Computed values

crystal; method; result
Pm-3m NdCd(100)/C2/m CoGe(001) interface; r2SCAN+rVV10; "shortest distance across 2.57 Å; contact potential -1.04 eV"
Fm-3m Pt(111)/I4/mmm Sr4P2O(001) interface, coincidence cell 2; r2SCAN+rVV10; "shortest distance across 2.37 Å; interface dipole 3.26 eV"
P-6m2 TaN(10-10)/Pm-3m Ca3PN(100) interface; r2SCAN+rVV10; "shortest distance across 1.88 Å; interface dipole 3.63 eV"
P6/mmm TaB2(10-11) on Pnma NdRhO3(100); r2SCAN+rVV10; "shortest distance across 1.42 Å; interface dipole 0.145 eV"
Pm-3m RuAl(110)/I4/mmm Bi2O2Te(103) interface; r2SCAN+rVV10; "shortest distance across 1.80 Å; interface dipole 0.577 eV"
P-62m TaN(10-11)/R-3c NaNO3(10-11) interface; r2SCAN+rVV10; "shortest distance across 1.77 Å; interface dipole -0.237 eV"
Fddd TiSi2(010) on I-42d ZnSnAs2(110); r2SCAN+rVV10; "shortest distance across 2.33 Å; interface dipole -0.0361 eV"
P6_3/mmc Re(0001)/P-62m CaAgP(10-10) interface; r2SCAN+rVV10; "shortest distance across 2.40 Å; interface dipole 1.64 eV"
P4/nmm CuMnAs(100)/P2_1/c Ba2Bi2O5(100) interface; r2SCAN+rVV10; "shortest distance across 1.91 Å; interface dipole 1.09 eV"
Fm-3m ScAs(100)/P-3m1 Cs2PtC2(10-10) interface; r2SCAN+rVV10; "shortest distance across 3.63 Å; interface dipole 2.72 eV"
R-3m PdCoO2(0001) on Pnma LaRhO3(110); r2SCAN+rVV10; "shortest distance across 2.04 Å; interface dipole 1.20 eV"
Fm-3m Co2FeSi(110) on Fm-3m Co2MnSi(110); r2SCAN+rVV10; "shortest distance across 2.45 Å; contact potential 0.169 eV"
Pm-3n V3Sb(100)/Pnma GeS(100) interface, coincidence cell 2; r2SCAN+rVV10; "shortest distance across 2.31 Å; interface dipole -0.845 eV"
Pn-3m Cu2O(110) on Fd-3m C(110); r2SCAN+rVV10; shortest distance across 1.99 Å
Im-3m Ta(110)/I-42d CuInS2(101) interface; r2SCAN+rVV10; "shortest distance across 2.41 Å; interface dipole -0.0869 eV"
Fd-3m LaPt2(110)/Cmcm La3TaO7(001) interface; r2SCAN+rVV10; shortest distance across 2.26 Å
Fm-3m Ag(111)/Cmce FeSi2(110) interface, coincidence cell 2; r2SCAN+rVV10; "shortest distance across 2.41 Å; interface dipole -0.307 eV"
Pm-3m LiTl(111)/R-3m Bi2Te2S(0001) interface; r2SCAN+rVV10; "shortest distance across 2.61 Å; interface dipole -0.881 eV"
R-3m PtCoO2(0001) on I4/mmm Ca4As2O(001); r2SCAN+rVV10; "shortest distance across 2.46 Å; interface dipole 3.06 eV"
Pm-3m RuAl(110)/Pnnm In4Te3(010) interface; r2SCAN+rVV10; "shortest distance across 2.59 Å; interface dipole 0.384 eV"
P6/mmm BaAg5(10-10)/P4mm BaTiO3(210) interface; r2SCAN+rVV10; "shortest distance across 2.49 Å; interface dipole -0.307 eV"
P6_3/mmc Be(0001)/Pbcn CaNb2O6(100) interface; r2SCAN+rVV10; "shortest distance across 2.93 Å; interface dipole 1.61 eV"
P6_3/mmc Mo2GaC(0001)/R-3 CrBr3(0001) interface; r2SCAN+rVV10; "shortest distance across 2.64 Å; interface dipole -0.543 eV"
Fm-3m Au(111)/P6_3mc CdBr2(0001) [4H polytype] interface; r2SCAN+rVV10; "shortest distance across 3.21 Å; interface dipole 0.587 eV"
Fm-3m NiSi2(110)/Pn-3m Ag2O(110) interface; r2SCAN+rVV10; "shortest distance across 1.62 Å; interface dipole 0.0368 eV"
Pmmn CuTe(001) on I-42m Cu2CdSnS4(001); r2SCAN+rVV10; "shortest distance across 2.85 Å; interface dipole -0.233 eV"
Pm-3m ScPt3(110) on I4mm Pb2ZrTiO6(100) [perovskite (110)], fit 3; r2SCAN+rVV10; shortest distance across 2.06 Å
P6_3/mmc Hf(0001)/P-3m1 La2O3(0001) interface; r2SCAN+rVV10; "shortest distance across 2.08 Å; interface dipole 2.41 eV"
Fm-3m Ag(110)/Pnnm CaCl2(110) interface, coincidence cell 4; r2SCAN+rVV10; "shortest distance across 2.84 Å; interface dipole -0.0800 eV"
Fm-3m Ag(110) on Ibam Ba2ZnAs2(110), fit 2; r2SCAN+rVV10; "shortest distance across 2.53 Å; interface dipole 2.29 eV"
P2_1/m HfTe3(001)/F-43m AlAs(110) interface; r2SCAN+rVV10; "shortest distance across 3.10 Å; interface dipole -0.621 eV"
P42/mnm MgSb2O6(101) on P3221 SiO2(10-10); r2SCAN+rVV10; shortest distance across 1.60 Å